First-principles data

wurtzite zinc(II) oxide in P63mc, gallium incorporated on the zinc sublattice complexed with a zinc monovacancy, charge 0, spin 1/2, about C1 symmetry, nucleus: Zn with 4 O at 1.93 to 2.00 Å, 2.0 Å from the atom with the most spin by HSE06 (remark: the isotropic part lacks core polarization) -> principal ⁶⁷Zn hyperfine value (smallest in size) -16.4 MHz, principal ⁶⁷Zn hyperfine value (middle in size) -17.3 MHz, principal ⁶⁷Zn hyperfine value (largest in size) -22.1 MHz
IGZO in P2/m, gallium-on-zinc antisite complexed with a zinc-on-gallium antisite, Ga and Zn ordered in rows, charge +1, spin 1/2, about C1 symmetry, nucleus: Zn with 4 O at 1.95 to 2.04 Å, 2.04 Å from the atom with the most spin by HSE06 (remark: the isotropic part lacks core polarization) -> principal ⁶⁷Zn hyperfine value (smallest in size) -13.0 MHz, principal ⁶⁷Zn hyperfine value (middle in size) -13.8 MHz, principal ⁶⁷Zn hyperfine value (largest in size) -16.5 MHz